Simulation summary

Crystal; Case; Theory; Remark; Ligand uptake energy (negative = exothermic) [eV]
clean m-ZrO2(-111); reaction Zr(dmae)* + Hdmae(g) → Zr(dmae)2* + H* (on O) (dmae = 2-dimethylaminoethoxide) at a top Zr atom (originally bonded to 6 O), in-plane supercell area: 1.33 nm2; rev-vdW-DF2//r²SCAN+rVV10; "not checked against measurements; a state may be metastable; crowded by its periodic images"; -1.43